DFT-PBEsol predicts that RuCo<sub>3</sub>Si<sub>4</sub> in R3 (biaxially strained by +1.5% in the (10-10) plane) has a DOS within ~0.2 eV of E<sub>F</sub> of 0.584 states/eV per atom, a spin polarisation of the electronic states near the Fermi level of -38.06 %, a largest local spin magnetic moment μ<sub>spin</sub> of 0.270 Bohr magnetons and a mean in-plane stress σ<sub>∥</sub> (positive = tensile) of 5.950 GPa.

DFT-PBEsol predicts that TiNbO4 in I-4m2 (+3.38% shear strain between [100] and [001]) has a DOS within ~0.2 eV of E<sub>F</sub> of 0.577 states/eV per atom, a spin polarisation of the electronic states near the Fermi level of 53.48 %, a largest local spin magnetic moment μ<sub>spin</sub> of 0.293 Bohr magnetons, an elastic strain energy of 1.234 meV per atom and a shear stress of 0.998 GPa.

rev-vdW-DF2 predicts that WReS<sub>2</sub>Se<sub>2</sub> in P-6m2 ((11-20) in-plane biaxial strain of +1.6%, no out-of-plane cell relaxation) has a DOS within ~0.2 eV of E<sub>F</sub> of 0.395 states/eV per atom.

vdW-DF-cx predicts that BiSbSe<sub>3</sub> in R3m (at a pressure of 8 GPa) has a DOS within ~0.2 eV of E<sub>F</sub> of 0.235 states/eV per atom.

DFT (LDA) predicts that Ga<sub>2</sub>CuIn in P4/mmm has a DOS within ~0.2 eV of E<sub>F</sub> of 0.403 states/eV per atom and a mean Fermi speed of 12.19 10⁵ m/s.

PBEsol+SOC gives 2H-gold (biaxially strained by +0.8% in the (11-20) plane) (remark: doubtful) a DOS within ~0.2 eV of E<sub>F</sub> of 0.337 states/eV per atom.

TPSS predicts that SrNb<sub>2</sub>C<sub>2</sub> in P2/m ((010) in-plane biaxial strain of +2%, no out-of-plane cell relaxation) has a DOS within ~0.2 eV of E<sub>F</sub> of 0.612 states/eV per atom.

revPBE+D3(BJ) gives ordered Si<sub>0.5</sub>Sn<sub>0.5</sub> in R3m (uniaxial strain ε = -1.5% along [11-20]) a DOS within ~0.2 eV of E<sub>F</sub> of 0.109 states/eV per atom.

DFT (LDA) predicts that MoPAs in Cmc2<sub>1</sub> has a DOS within ~0.2 eV of E<sub>F</sub> of 0.178 states/eV per atom.

revPBE gives RuSnPb2O6 in P4/mmm (at a pressure of 12 GPa) a DOS within ~0.2 eV of E<sub>F</sub> of 0.344 states/eV per atom, a spin polarisation of the electronic states near the Fermi level of -7.88 % and a largest local spin magnetic moment μ<sub>spin</sub> of 0.689 Bohr magnetons.

vdW-DF-cx gives LiAg in R-3m a DOS within ~0.2 eV of E<sub>F</sub> of 0.322 states/eV per atom and a mean Fermi speed of 10.35 10⁵ m/s.

MS2 gives L10 AuAg (remark: doubtful: the k-mesh, or the interpolation on it, may be too coarse) a DOS within ~0.2 eV of E<sub>F</sub> of 0.240 states/eV per atom.

revTPSS predicts that tin in R-3 has a DOS within ~0.2 eV of E<sub>F</sub> of 0.213 states/eV per atom.

DFT-PBEsol predicts that ordered Hf<sub>0.25</sub>Ti<sub>0.75</sub> in Imm2 (uniaxial strain ε = -2.4% along [100]) has a DOS within ~0.2 eV of E<sub>F</sub> of 1.062 states/eV per atom, a mean Fermi speed of 2.622 10⁵ m/s, an elastic strain energy of 3.987 meV per atom and an applied uniaxial stress (σ > 0 for tension) of -3.273 GPa.

DFT (LDA) predicts that Ba<sub>2</sub>Ge<sub>2</sub>S<sub>3</sub>Se<sub>3</sub> in C2/m has a DOS within ~0.2 eV of E<sub>F</sub> of 0.202 states/eV per atom.

DFT-PBE gives Sr<sub>2</sub>AsH in P4/mmm (remark: doubtful) a DOS within ~0.2 eV of E<sub>F</sub> of 0.041 states/eV per atom.

r²SCAN+D3(BJ) predicts that In<sub>2</sub>B<sub>2</sub>P<sub>3</sub>As in Pm has a DOS within ~0.2 eV of E<sub>F</sub> of 0.138 states/eV per atom.

DFT-PBE gives WMo2CrN4 in P3m1 a DOS within ~0.2 eV of E<sub>F</sub> of 0.496 states/eV per atom.

DFT-r2SCAN gives SbO<sub>2</sub>Br in P4/mmm (remark: doubtful) a DOS within ~0.2 eV of E<sub>F</sub> of 0.325 states/eV per atom.

DFT-PBEsol predicts that iron in Fm-3m has a DOS within ~0.2 eV of E<sub>F</sub> of 1.602 states/eV per atom, a mean Fermi speed of 3.771 10⁵ m/s, a Voigt–Reuss–Hill shear modulus of 197.6 GPa, a Hill Young's modulus E<sub>H</sub> of 493.4 GPa and an energy relative to the body-centred cubic (bcc) structure of 158.7 meV per atom. In the lab, Fe (Im-3m) shows a Young's modulus of 210 GPa (welded). In the lab, Fe (bcc, Im-3m) shows a shear modulus of 83 GPa.

DFT-PBEsol gives L12 ScIn<sub>3</sub> (remark: doubtful) a DOS within ~0.2 eV of E<sub>F</sub> of 0.515 states/eV per atom and a mean Fermi speed of 5.746 10⁵ m/s.

AM05 gives Mg<sub>2</sub>AsH in R-3m (at a pressure of 10 GPa) (remark: doubtful) a DOS within ~0.2 eV of E<sub>F</sub> of 0.037 states/eV per atom.

DFT-PBE predicts that PbHgTe2 in R-3m has a DOS within ~0.2 eV of E<sub>F</sub> of 0.338 states/eV per atom and a mean Fermi speed of 6.133 10⁵ m/s.

DFT-r2SCAN predicts that AuGa<sub>2</sub> in Fm-3m (constrained to the AuAl<sub>2</sub> lattice) has a DOS within ~0.2 eV of E<sub>F</sub> of 0.277 states/eV per atom and a mean Fermi speed of 11.72 10⁵ m/s.